Relaxed structures from a DFT study of Ge on Ta's site at the 1/2⟨111⟩ 71° mixed dislocation in Ta (Im-3m)

They can include metastable forms and reference structures, such as a clean host or a free molecule. Learned potentials proposed many of the starting structures, and made any amorphous part.

The defect in the dipole's cell (GeTa413), relaxed in PBEsol with the first 231 atoms held:
414
Lattice="30.8487 0 -0.4737 1.2608 27.9065 0.4453 0 0 8.5265" pbc="T T T"
Ta 14.874 15.332 0.028
Ta 7.152 10.682 0.148
Ta 10.999 13.112 0.087
Ta 7.092 15.407 0.147
Ta 19.155 22.257 0.098
Ta 10.897 8.396 0.165
Ta 3.28 12.8 0.208
Ta 23.549 24.294 0.231
Ta 4.018 3.467 0.433
Ta 8.194 5.916 0.442
Ta 27.9 21.998 0.473
Ta 8.321 1.388 0.553
Ta 12.544 3.618 0.685
Ta 25.194 19.517 0.75
Ta 13.573 13.009 0.996
Ta 13.613 17.757 0.997
Ta 17.624 19.985 0.979
Ta 9.647 20.142 1.04
Ta 5.534 22.376 1.026
Ta 13.698 22.417 1.038
Ta 1.227 24.447 0.955
Ta 9.606 24.735 1.019
Ta 5.402 26.893 0.951
Ta 6.077 8.172 1.098
Ta 9.707 10.812 1.052
Ta 5.829 12.969 1.112
Ta 9.69 15.467 1.05
Ta 5.74 17.719 1.105
Ta 21.946 22.139 1.067
Ta 17.883 24.565 1.094
Ta 13.751 26.983 1.077
Ta 1.963 15.114 1.179
Ta 1.703 19.909 1.154
Ta 26.382 24.253 1.28
Ta 2.677 1.157 1.415
Ta 6.875 3.611 1.431
Ta 30.835 22.162 1.491
Ta 11.108 1.388 1.567
Ta 11.217 5.923 1.664
Ta 31.465 17.425 1.678
Ta 27.564 19.526 1.82
Ta 8.526 8.387 1.937
Ta 16.213 17.662 1.913
Ta 20.225 19.872 1.871
Ta 4.061 24.584 1.924
Ta 8.203 26.988 1.936
Ta 12.26 10.707 1.957
Ta 8.401 13.1 2.016
Ta 12.291 15.434 1.957
Ta 8.356 17.796 2.011
Ta 4.319 20.026 2.043
Ta 12.322 20.127 1.968
Ta 16.417 22.349 1.992
Ta 8.263 22.433 1.974
Ta 12.353 24.729 1.994
Ta 4.626 10.489 2.079
Ta 4.515 15.278 2.082
Ta 24.877 21.99 2.094
Ta 20.705 24.43 2.068
Ta 16.543 26.885 2.065
Ta 5.258 5.752 2.266
Ta 29.218 24.302 2.327
Ta 5.515 1.293 2.397
Ta 9.711 3.66 2.478
Ta 13.907 1.295 2.568
Ta 22.75 19.713 2.738
Ta 30.013 19.743 2.659
Ta 2.568 26.757 2.815
Ta 10.998 13.112 2.929
Ta 14.874 15.332 2.871
Ta 10.988 17.809 2.925
Ta 14.983 20.069 2.899
Ta 2.786 22.284 2.927
Ta 19.155 22.257 2.94
Ta 10.982 22.448 2.926
Ta 6.848 24.683 2.892
Ta 10.978 27.022 2.926
Ta 10.897 8.396 3.007
Ta 7.152 10.682 2.99
Ta 7.092 15.407 2.989
Ta 3.157 17.596 3.046
Ta 6.974 20.103 2.959
Ta 15.106 24.668 2.965
Ta 3.28 12.8 3.051
Ta 23.549 24.294 3.073
Ta 4.018 3.467 3.275
Ta 8.194 5.916 3.284
Ta 27.9 21.998 3.315
Ta 8.321 1.388 3.396
Ta 12.544 3.618 3.527
Ta 25.193 19.517 3.592
Ta 13.573 13.009 3.838
Ta 13.613 17.757 3.839
Ta 17.624 19.985 3.821
Ta 1.227 24.447 3.798
Ta 5.402 26.893 3.793
Ta 6.078 8.172 3.94
Ta 9.707 10.812 3.894
Ta 9.69 15.466 3.893
Ta 5.74 17.719 3.947
Ta 9.647 20.142 3.882
Ta 21.946 22.139 3.909
Ta 5.534 22.376 3.869
Ta 13.698 22.417 3.88
Ta 17.883 24.565 3.937
Ta 9.606 24.735 3.861
Ta 13.751 26.983 3.919
Ta 5.829 12.969 3.954
Ta 1.963 15.114 4.021
Ta 1.703 19.909 3.996
Ta 26.382 24.253 4.122
Ta 2.677 1.157 4.257
Ta 6.875 3.611 4.273
Ta 30.835 22.162 4.333
Ta 11.108 1.388 4.409
Ta 11.216 5.923 4.506
Ta 31.465 17.425 4.52
Ta 27.564 19.526 4.662
Ta 20.225 19.872 4.714
Ta 8.527 8.387 4.779
Ta 12.26 10.707 4.799
Ta 12.291 15.434 4.799
Ta 16.213 17.662 4.755
Ta 12.322 20.127 4.81
Ta 16.417 22.349 4.834
Ta 8.263 22.433 4.816
Ta 4.061 24.584 4.767
Ta 12.353 24.729 4.836
Ta 8.203 26.988 4.778
Ta 4.626 10.489 4.921
Ta 8.401 13.1 4.858
Ta 4.515 15.278 4.924
Ta 8.356 17.796 4.853
Ta 4.319 20.026 4.885
Ta 24.877 21.99 4.937
Ta 20.705 24.43 4.911
Ta 16.543 26.885 4.907
Ta 5.258 5.752 5.108
Ta 5.515 1.293 5.239
Ta 29.218 24.302 5.169
Ta 9.711 3.66 5.32
Ta 13.907 1.295 5.41
Ta 30.013 19.743 5.501
Ta 22.75 19.713 5.581
Ta 14.874 15.332 5.713
Ta 14.984 20.069 5.741
Ta 6.848 24.683 5.734
Ta 2.568 26.757 5.657
Ta 10.897 8.396 5.849
Ta 7.152 10.682 5.833
Ta 10.999 13.113 5.771
Ta 7.092 15.407 5.831
Ta 10.988 17.809 5.767
Ta 6.974 20.103 5.801
Ta 2.786 22.284 5.769
Ta 19.155 22.257 5.782
Ta 10.982 22.448 5.768
Ta 15.106 24.668 5.807
Ta 10.978 27.022 5.768
Ta 3.28 12.8 5.893
Ta 3.157 17.596 5.889
Ta 23.549 24.295 5.915
Ta 4.018 3.467 6.117
Ta 8.194 5.916 6.127
Ta 8.321 1.388 6.238
Ta 27.899 21.998 6.158
Ta 12.544 3.618 6.369
Ta 25.194 19.517 6.434
Ta 1.227 24.447 6.64
Ta 5.402 26.893 6.635
Ta 9.707 10.812 6.736
Ta 13.573 13.009 6.68
Ta 9.69 15.467 6.735
Ta 13.613 17.757 6.681
Ta 17.624 19.985 6.663
Ta 9.647 20.142 6.724
Ta 5.534 22.376 6.711
Ta 13.698 22.417 6.722
Ta 9.606 24.735 6.703
Ta 6.077 8.172 6.782
Ta 5.829 12.969 6.796
Ta 5.74 17.719 6.789
Ta 1.703 19.909 6.838
Ta 21.946 22.139 6.751
Ta 17.883 24.565 6.779
Ta 13.751 26.983 6.761
Ta 1.963 15.114 6.864
Ta 26.382 24.253 6.964
Ta 2.677 1.157 7.099
Ta 6.875 3.611 7.115
Ta 30.835 22.162 7.175
Ta 11.108 1.388 7.251
Ta 11.217 5.923 7.347
Ta 31.465 17.425 7.362
Ta 27.564 19.526 7.504
Ta 8.527 8.387 7.621
Ta 12.26 10.707 7.641
Ta 12.291 15.434 7.642
Ta 16.213 17.662 7.598
Ta 20.225 19.872 7.555
Ta 4.061 24.584 7.609
Ta 8.203 26.988 7.62
Ta 8.401 13.1 7.7
Ta 8.356 17.796 7.695
Ta 4.319 20.026 7.727
Ta 12.322 20.127 7.653
Ta 16.417 22.349 7.676
Ta 8.263 22.433 7.659
Ta 12.353 24.729 7.678
Ta 16.543 26.885 7.75
Ta 4.626 10.49 7.763
Ta 4.515 15.278 7.767
Ta 24.877 21.99 7.778
Ta 20.705 24.43 7.752
Ta 5.258 5.752 7.95
Ta 29.218 24.303 8.01
Ta 5.515 1.293 8.081
Ta 9.712 3.66 8.162
Ta 13.907 1.295 8.252
Ta 30.014 19.743 8.343
Ta 22.751 19.713 8.422
Ta 2.568 26.757 8.5
Ta 10.988 17.809 8.61
Ta 6.974 20.103 8.643
Ta 14.983 20.069 8.584
Ta 2.786 22.284 8.612
Ta 10.982 22.448 8.611
Ta 6.848 24.683 8.577
Ta 15.106 24.668 8.65
Ta 10.978 27.022 8.611
Ta 3.157 17.596 8.731
Ta 22.347 0.932 -0.164
Ta 18.214 3.353 -0.181
Ta 30.348 10.194 -0.194
Ta 30.262 14.942 -0.199
Ta 26.488 3.174 -0.099
Ta 22.404 5.506 -0.119
Ta 30.551 5.537 -0.116
Ta 26.434 7.773 -0.125
Ta 18.467 7.929 -0.057
Ta 22.485 10.145 -0.078
Ta 26.402 12.45 -0.133
Ta 22.521 14.899 -0.084
Ta 30.691 1.021 -0.037
Ta 14.782 10.531 0.032
Ta 18.662 12.706 -0.025
Ta 3.54 8.004 0.232
Ta 19.361 26.75 0.203
Ta 27.772 26.525 0.361
Ta 16.731 1.161 0.71
Ta 25.11 0.896 0.831
Ta 20.986 3.24 0.785
Ta 25.104 5.475 0.827
Ta 16.948 5.655 0.821
Ta 29.122 7.81 0.79
Ta 25.099 10.092 0.824
Ta 28.997 12.499 0.766
Ta 25.091 14.795 0.83
Ta 28.941 17.23 0.766
Ta 29.241 3.236 0.865
Ta 21.123 7.846 0.857
Ta 17.317 10.373 0.938
Ta 21.218 12.584 0.883
Ta 17.432 15.197 0.941
Ta 21.31 17.379 0.882
Ta 13.34 8.197 1.019
Ta 2.087 10.317 1.182
Ta 22.186 26.617 1.19
Ta 2.457 5.629 1.302
Ta 30.579 26.62 1.361
Ta 19.552 1.028 1.691
Ta 15.393 3.483 1.689
Ta 27.726 10.114 1.746
Ta 27.689 14.808 1.74
Ta 27.888 0.928 1.821
Ta 23.743 3.195 1.767
Ta 27.816 5.484 1.785
Ta 19.688 5.575 1.77
Ta 23.771 7.785 1.804
Ta 19.891 10.244 1.849
Ta 23.804 12.464 1.802
Ta 19.973 15.052 1.85
Ta 23.832 17.202 1.798
Ta 15.87 8.039 1.886
Ta 16.12 12.858 1.908
Ta 0.726 12.633 2.146
Ta 0.925 7.888 2.186
Ta 24.986 26.525 2.19
Ta 1.181 3.33 2.305
Ta 30.35 10.191 2.649
Ta 30.263 14.943 2.645
Ta 22.344 0.933 2.679
Ta 26.491 3.173 2.736
Ta 18.217 3.351 2.662
Ta 22.398 5.493 2.717
Ta 30.553 5.54 2.727
Ta 14.149 5.773 2.692
Ta 26.451 7.776 2.711
Ta 26.405 12.454 2.7
Ta 26.386 17.1 2.706
Ta 30.691 1.02 2.806
Ta 18.463 7.931 2.778
Ta 22.478 10.155 2.758
Ta 18.663 12.71 2.818
Ta 22.519 14.897 2.76
Ta 18.781 17.537 2.821
Ta 14.781 10.53 2.875
Ta 19.364 26.753 3.047
Ta 3.539 8.005 3.076
Ta 27.773 26.525 3.204
Ta 16.732 1.163 3.553
Ta 20.998 3.257 3.638
Ta 29.106 7.811 3.643
Ta 28.999 12.503 3.609
Ta 28.94 17.23 3.608
Ta 25.113 0.893 3.673
Ta 29.241 3.234 3.707
Ta 25.112 5.464 3.666
Ta 16.946 5.656 3.663
Ta 21.108 7.846 3.697
Ta 25.108 10.104 3.665
Ta 21.224 12.571 3.732
Ta 25.092 14.796 3.671
Ta 21.311 17.379 3.724
Ta 17.313 10.373 3.781
Ta 17.433 15.198 3.783
Ta 13.341 8.198 3.86
Ta 2.085 10.319 4.024
Ta 22.187 26.618 4.031
Ta 2.457 5.629 4.144
Ta 30.578 26.622 4.202
Ta 19.554 1.031 4.529
Ta 15.391 3.483 4.531
Ta 23.739 3.194 4.605
Ta 27.821 5.486 4.624
Ta 19.689 5.572 4.608
Ge 23.776 7.793 4.647
Ta 27.73 10.114 4.585
Ta 23.801 12.471 4.639
Ta 27.689 14.808 4.586
Ta 23.832 17.202 4.641
Ta 27.887 0.93 4.668
Ta 15.872 8.04 4.733
Ta 19.886 10.248 4.686
Ta 16.119 12.861 4.75
Ta 19.976 15.046 4.689
Ta 0.921 7.887 5.024
Ta 0.728 12.635 4.989
Ta 24.985 26.526 5.032
Ta 1.182 3.331 5.147
Ta 22.345 0.93 5.521
Ta 18.215 3.352 5.503
Ta 14.151 5.773 5.534
Ta 30.351 10.194 5.491
Ta 26.394 12.434 5.542
Ta 30.263 14.943 5.486
Ta 26.384 17.099 5.547
Ta 30.69 1.023 5.647
Ta 26.477 3.192 5.576
Ta 22.393 5.491 5.568
Ta 30.553 5.537 5.568
Ta 26.456 7.773 5.561
Ta 18.485 7.93 5.616
Ta 22.477 10.159 5.606
Ta 22.521 14.9 5.601
Ta 14.783 10.533 5.717
Ta 18.66 12.71 5.658
Ta 18.781 17.538 5.663
Ta 3.541 8.004 5.918
Ta 19.362 26.752 5.889
Ta 27.771 26.526 6.046
Ta 16.731 1.161 6.395
Ta 28.995 12.503 6.449
Ta 28.94 17.229 6.45
Ta 25.114 0.897 6.514
Ta 20.984 3.238 6.477
Ta 29.239 3.234 6.549
Ta 25.106 5.469 6.514
Ta 16.946 5.659 6.504
Ta 21.112 7.849 6.543
Ta 29.127 7.812 6.482
Ta 25.104 10.098 6.512
Ta 25.093 14.794 6.512
Ta 17.315 10.37 6.622
Ta 21.215 12.589 6.573
Ta 17.432 15.198 6.624
Ta 21.31 17.378 6.566
Ta 13.343 8.199 6.702
Ta 2.087 10.317 6.866
Ta 22.185 26.618 6.874
Ta 2.458 5.629 6.986
Ta 30.576 26.624 7.044
Ta 19.553 1.03 7.376
Ta 23.737 3.196 7.441
Ta 15.392 3.483 7.373
Ta 19.692 5.569 7.446
Ta 27.724 10.111 7.423
Ta 27.69 14.813 7.424
Ta 27.889 0.927 7.506
Ta 27.817 5.49 7.461
Ta 23.772 7.785 7.472
Ta 19.89 10.248 7.524
Ta 23.799 12.464 7.478
Ta 19.975 15.045 7.534
Ta 23.832 17.202 7.484
Ta 15.869 8.04 7.571
Ta 16.12 12.859 7.593
Ta 0.726 12.633 7.831
Ta 0.921 7.887 7.871
Ta 24.985 26.525 7.874
Ta 1.181 3.331 7.99
Ta 14.149 5.772 8.376
Ta 26.386 17.099 8.39
Ta 18.78 17.538 8.505
